Q: What does r²SCAN give for rhombohedral BeF<sub>6</sub>Ge in R-3, No. 148?
A: The net spin moment is 0.00 μB per atom.

Q: What does r2SCAN+rVV10 give for orthorhombic NPS in I2<sub>1</sub>2<sub>1</sub>2<sub>1</sub>, No. 24?
A: The V/N is 16.8 Å^3/atom.

Q: What does HSE give for orthorhombic Ge<sub>2</sub>Li<sub>2</sub>O<sub>5</sub> in Ccc2, No. 37?
A: The calculated minimum vertical gap between the valence and conduction bands is 5.48 eV.

Q: What does r²SCAN give for orthorhombic AlEr<sub>2</sub>Si<sub>2</sub> in Immm, No. 71 (remark: 4f moments left out)?
A: The net spin moment is 0.00 μB per atom.